DFT results

1. PtAuAg2 in No. 160: MACE-MPA-0 (machine-learned potential) formation energy -0.01 eV atom⁻¹
2. VMnIrPt in No. 47: r2SCAN (remark: doubtful) formation energy -0.58 eV atom⁻¹
3. CaZn2Ge2 in No. 12: SCAN (remark: doubtful: it includes the strain energy of another functional's geometry) formation energy -0.38 eV atom⁻¹
4. ordered Ga0.5Al0.5BAs2 in No. 38: PBEsol formation energy 0.00 eV atom⁻¹
5. Mg2La2Pd in No. 139: r2SCAN formation energy -0.35 eV atom⁻¹
6. ordered CdS0.25Se0.75 in No. 166: HSE06 formation energy -0.62 eV atom⁻¹
7. Y2ZrZn in No. 99: HSE06 (remark: doubtful: it includes the strain energy of another functional's geometry) formation energy -0.09 eV atom⁻¹
8. vacancy-ordered double perovskite caesium hexachlorogermanate: MACE-MPA-0 (machine-learned potential) formation energy -1.55 eV atom⁻¹; vs experiment: formation enthalpy -1451 kJ/mol (single crystal, 298 K)
9. K2SbBr5 in No. 5: rMS-RPBEl formation energy -1.21 eV atom⁻¹
10. scheelite lutetium orthoniobate: BEEF-vdW formation energy -3.21 eV atom⁻¹
11. Bi2Sb4As3Se3 in P-1: r2SCAN formation energy -0.01 eV atom⁻¹
12. Cd3SeTe2 in No. 44: PBEsol formation energy -0.44 eV atom⁻¹
13. ordered CsK0.5Rb0.5AuP in No. 6: r2SCAN formation energy -0.57 eV atom⁻¹
14. CaMgSe2 in No. 123: vdW-DF-cx formation energy -1.77 eV atom⁻¹
15. ordered Zn0.25Cd0.75S0.5Se0.5 in No. 160: AM05 (remark: doubtful: it includes the strain energy of another functional's geometry) formation energy -0.43 eV atom⁻¹
16. NaGaIn2I6 in No. 148: r2SCAN formation energy -0.78 eV atom⁻¹